## BaVSe₃ [P6₃/mmc], spin polarization neglected
revTPSS results
remark: doubtful: it includes the strain energy of another functional's geometry
energy relative to the ferromagnetically initialized configuration: 133.9 meV per V atom